DFT results

Y₂CaO₄ (101) in Pnma, outermost layer O (out of YO), subsurface O, Y (out of YO) and Ca | r²SCAN | outward shift δz of outer O atoms with respect to mid-slab: 0.26 Å
Al4CO4 in Cmc21 | r²SCAN | energy above the convex hull: 0.0 meV/atom | cohesive energy per atom: 6.21 eV per atom | density: 2.74 g/cm³
α-quartz GeO₂, complex of an Al-on-Ge substitution and a N-on-O substitution | HSE | pair binding energy (positive = bound) for (Al_Ge–N_O)⁺¹ from Al_Ge⁰ + N_O⁺¹: 1.98 eV | pair binding energy (positive = bound) for (Al_Ge–N_O)⁰ from Al_Ge⁰ + N_O⁰: 1.16 eV | pair binding energy (positive = bound) for (Al_Ge–N_O)⁻¹ from Al_Ge⁻¹ + N_O⁰: -0.34 eV | pair binding energy (positive = bound) for (Al_Ge–N_O)⁻² from Al_Ge⁻¹ + N_O⁻¹: -1.23 eV
baddeleyite-type HfO₂, complex of an Al-on-Hf substitution and the F interstitial | PBE0 (remark: Al_Hf–F_i(0) can rearrange into a lower defect; Al_Hf–F_i can rearrange into a lower defect) | transition level (0/-2) above Ev: 2.46 eV
GaZnPS (11-20) in R3m, outermost layer GaZnPS, subsurface GaZnPS | r²SCAN | offset of the empty surface band minimum below the bulk CBM: 0.19 eV | mean tensile surface stress (τ11 + τ22)/2: 0.4 N/m
AlIn₂N₃ in Cmc2₁, antisite N on the In sublattice | r2SCAN with HSE06 band edges | ZPL energy for electron capture by the +1 charge state: 1.10 eV | Franck-Condon shift dFC for capture of an electron by a center of charge +1: 1.61 eV | average phonon energy ⟨ħω⟩ for electron trapping at a defect of charge +1: 28 meV | lower bound on the Huang–Rhys factor S for electron capture in charge state +1: 56.9 | classical nonradiative multiphonon (NMP) barrier for electron capture in charge state +1: 0.04 eV
Sr2DyNbO6 in P21/c, F on O's site, site 4e at 0.18 0.02 0.27, in the growth that favours it most | r2SCAN with HSE06 band edges (remark: further charges may be stable) | defect formation energy with EF halfway between the VBM and CBM: -0.87 eV
CrI2Cl in C2/m | r2SCAN+U+rVV10 | exfoliation energy normalised by in-plane area: 11.8 meV/Å^2 | E_exfol/atom: 56 meV/atom | E_exf (lower-energy stacking): 12.8 meV/Å^2
Ga₄GeSb₂Te (001) in I-42m, outermost layer half a layer of Sb, subsurface 2 Ga | r2SCAN+rVV10 | outward shift δz of outer Sb atoms with respect to mid-slab: 0.09 Å
hexagonal CdTe, missing Te atom, in the growth that favours it most | r2SCAN+rVV10 with HSE06 band edges | formation energy at the VBM for charge state +2: 0.29 eV | formation energy at the VBM for charge state 0: 1.80 eV
m-ZrO₂, complex of a N-on-O substitution and a Si-on-Zr substitution | PBE0 | triple donor level (+3/+2) above Ev: 2.52 eV | transition level (+2/-1) above Ev: 2.64 eV
NaHSeO₄ (001) in P2₁/c, outermost layer Na, subsurface O | r²SCAN | surface energy: 0.31 J/m²
InₓAl₁₋ₓP (x = 0.246) in F-43m, random mixed crystal | r2SCAN+rVV10 | mixing energy: 8.2 meV/atom | interaction parameter of mixing Ω_mix: 0.088 eV per shared site | density: 3.07 g/cm³ | deviation from Vegard's law, (V − V_Vegard)/V_Vegard: -0.4 %
SnTiO₄ in Cm, Ti interstitial | r2SCAN with HSE06 band edges (remark: further charges may be stable) | zero-phonon line (ZPL) for hole capture at q = +3: 2.73 eV | structural relaxation energy after a defect of charge +3 captures a hole: 0.92 eV | avg. phonon energy (h⁺ capture at q = +3): 74 meV | lower bound to the Huang-Rhys S factor for hole capture at a centre in charge state +3: 12.3 | classical NMP hole-capture barrier (initial charge state +3): 0.90 eV | free-to-bound emission peak (radiative hole capture, initial q = +3): 1.82 eV
10H-SiC in P3m1, missing C atom, site 1a at 0 0 0.48 | r2SCAN with HSE06 band edges | zero-phonon line (ZPL) for hole capture at q = +1: 1.69 eV | structural relaxation energy after a defect of charge +1 captures a hole: 0.57 eV | avg. phonon energy (h⁺ capture at q = +1): 68 meV | lower bound to the Huang-Rhys S factor for hole capture at a centre in charge state +1: 8.4 | classical NMP hole-capture barrier (initial charge state +1): 0.55 eV | free-to-bound emission peak (radiative hole capture, initial q = +1): 1.12 eV
Ba₃P₂ (110) in Ia-3, outermost layer Ba₂P, subsurface Ba, from the bulk band edges | HSE | E_vac − E_CBM: 1.68 eV
RbGd2CuSe4 in Cmcm, (001) surface, ending in half a plane of RbCuSe over Se, from the bulk band edges | r2SCAN+rVV10 | ionisation energy: 4.54 eV
YCuS2 in P212121, (010) surface, ending in S over S, from the bulk band edges | r²SCAN | ionisation energy: 5.85 eV
GeS₂O₆ (010) in P2₁/c, outermost layer O, subsurface O, S, O and Ge | r²SCAN | outward shift δz of outer O atoms with respect to mid-slab: 0.45 Å
InBa (110) in Cmcm, outermost layer Ba, subsurface In, Ba and In | r²SCAN | mean tensile surface stress (τ11 + τ22)/2: 0.4 N/m
BeKPO₄ in Pna2₁, Al-on-Be substitution, in the growth that favours it most | r2SCAN with HSE06 band edges | formation energy at the VBM for charge state +1: -3.43 eV | formation energy at the VBM for charge state 0: 2.62 eV | formation energy at the VBM for charge state -1: 7.80 eV
NiMgTb in Cmcm, neutral missing Tb atom, Tb-rich | r²SCAN (remark: ends as Ni on Tb's site beside a vacancy of Ni) | defect formation enthalpy ΔHf: 3.19 eV
Y4Si2O7S3 in I41/amd, P on Si's site, in the growth that favours it most | r2SCAN with HSE06 band edges | formation energy at the VBM for charge state +1: -0.74 eV | formation energy at the VBM for charge state -1: 4.93 eV
Cu2MgSiTeSe3 in Cm, Dy on Cu's site | HSE (remark: further charges may be stable; 4f levels left out) | transition level (+2/0) above Ev: 1.11 eV | transition level (+2/0) below Ec: 0.67 eV